Simulation summary

[HSE06 hybrid DFT] AuS₂Sb (#62), pressure: 3 GPa: strong optical absorption onset E_onset at 10 μm⁻¹ = 2.215 eV, optical reflectance for 589 nm light = 38.08 %, n(589 nm) = 4.209, optical extinction coefficient at a wavelength of 589 nm = 0.236, n(193 nm) = 2.040, optical extinction coefficient at a wavelength of 193 nm = 1.821
[r2SCAN+D3(BJ)] ruthenium tetraoxide (#15), -0.75% uniaxial strain parallel to [100]: strong optical absorption onset E_onset at 10 μm⁻¹ = 2.796 eV, optical reflectance for 589 nm light = 23.34 %, n(589 nm) = 2.869, optical extinction coefficient at a wavelength of 589 nm = 0.000, n(193 nm) = 1.756, optical extinction coefficient at a wavelength of 193 nm = 1.476
[DFT (PBEsol)] BaHMgN (#186): strong optical absorption onset E_onset at 10 μm⁻¹ = 2.103 eV, optical reflectance for 589 nm light = 33.69 %, n(589 nm) = 3.702, optical extinction coefficient at a wavelength of 589 nm = 0.474, n(193 nm) = 2.036, optical extinction coefficient at a wavelength of 193 nm = 1.233
[DD-r2SCANH] cubic perovskite caesium cadmium fluoride (#221): strong optical absorption onset E_onset at 10 μm⁻¹ = 9.541 eV, optical reflectance for 589 nm light = 3.574 %, n(589 nm) = 1.466, optical extinction coefficient at a wavelength of 589 nm = 0.000, n(193 nm) = 1.537, optical extinction coefficient at a wavelength of 193 nm = 0.000
[DFT (PBEsol)] KAlSe2 (I4/mcm), -1.2% biaxial strain in the (001) plane: strong optical absorption onset E_onset at 10 μm⁻¹ = 3.634 eV, optical reflectance for 589 nm light = 19.73 %, n(589 nm) = 2.599, optical extinction coefficient at a wavelength of 589 nm = 0.000, n(193 nm) = 1.944, optical extinction coefficient at a wavelength of 193 nm = 2.095
[r2SCAN meta-GGA] BiO₆SbSr₂ (#148): strong optical absorption onset E_onset at 10 μm⁻¹ = 3.413 eV, optical reflectance for 589 nm light = 14.92 %, n(589 nm) = 2.259, optical extinction coefficient at a wavelength of 589 nm = 0.000, n(193 nm) = 2.053, optical extinction coefficient at a wavelength of 193 nm = 0.867
[DFT (PBEsol)] LiNbO3-type zinc metagermanate, (112̄0) in-plane biaxial strain of -0.8%: strong optical absorption onset E_onset at 10 μm⁻¹ = 3.557 eV, optical reflectance for 589 nm light = 15.56 %, n(589 nm) = 2.303, optical extinction coefficient at a wavelength of 589 nm = 0.017, n(193 nm) = 2.296, optical extinction coefficient at a wavelength of 193 nm = 0.680
[DFT (PBEsol)] Ba3Sn2GeF18 (R32): strong optical absorption onset E_onset at 10 μm⁻¹ = 6.470 eV, optical reflectance for 589 nm light = 3.997 %, n(589 nm) = 1.500, optical extinction coefficient at a wavelength of 589 nm = 0.000, n(193 nm) = 1.812, optical extinction coefficient at a wavelength of 193 nm = 0.136
[PBE0] Zn8S5Se2Te (P3m1): strong optical absorption onset E_onset at 10 μm⁻¹ = 4.447 eV, optical reflectance for 589 nm light = 17.03 %, n(589 nm) = 2.405, optical extinction coefficient at a wavelength of 589 nm = 0.016, n(193 nm) = 3.071, optical extinction coefficient at a wavelength of 193 nm = 1.290
[r2SCAN meta-GGA] Ba₂O₅Sc₂ (#55), pressure: 8 GPa: strong optical absorption onset E_onset at 10 μm⁻¹ = 4.815 eV, optical reflectance for 589 nm light = 13.00 %, n(589 nm) = 2.128, optical extinction coefficient at a wavelength of 589 nm = 0.000, n(193 nm) = 2.633, optical extinction coefficient at a wavelength of 193 nm = 1.061
[HSE06+D3(BJ)] InSbSeTe2 (R3m): strong optical absorption onset E_onset at 10 μm⁻¹ = 1.485 eV, optical reflectance for 589 nm light = 47.28 %, n(589 nm) = 3.986, optical extinction coefficient at a wavelength of 589 nm = 2.320, n(193 nm) = 1.130, optical extinction coefficient at a wavelength of 193 nm = 1.611
[mBEEF] CdHgMg₂Te₄ (#156): strong optical absorption onset E_onset at 10 μm⁻¹ = 2.482 eV, optical reflectance for 589 nm light = 23.39 %, n(589 nm) = 2.847, optical extinction coefficient at a wavelength of 589 nm = 0.253, n(193 nm) = 1.653, optical extinction coefficient at a wavelength of 193 nm = 2.174
[r2SCAN+rVV10] HfO₆Pb₂Sn (#123): strong optical absorption onset E_onset at 10 μm⁻¹ = 3.917 eV, optical reflectance for 589 nm light = 18.53 %, n(589 nm) = 2.512, optical extinction coefficient at a wavelength of 589 nm = 0.000, n(193 nm) = 2.317, optical extinction coefficient at a wavelength of 193 nm = 1.588
[DFT (PBEsol)] Be2Si2NAs3 (C2): strong optical absorption onset E_onset at 10 μm⁻¹ = 2.150 eV, optical reflectance for 589 nm light = 38.15 %, n(589 nm) = 4.185, optical extinction coefficient at a wavelength of 589 nm = 0.424, n(193 nm) = 1.712, optical extinction coefficient at a wavelength of 193 nm = 2.644
[DFT (PBEsol)] BaO₁₂Sc₂Te₄ (#2): strong optical absorption onset E_onset at 10 μm⁻¹ = 3.621 eV, optical reflectance for 589 nm light = 14.79 %, n(589 nm) = 2.250, optical extinction coefficient at a wavelength of 589 nm = 0.000, n(193 nm) = 1.980, optical extinction coefficient at a wavelength of 193 nm = 1.361
[r2SCAN meta-GGA] La2MoWN6 (R3): strong optical absorption onset E_onset at 10 μm⁻¹ = 2.029 eV, optical reflectance for 589 nm light = 43.91 %, n(589 nm) = 4.816, optical extinction coefficient at a wavelength of 589 nm = 0.719, n(193 nm) = 2.137, optical extinction coefficient at a wavelength of 193 nm = 1.371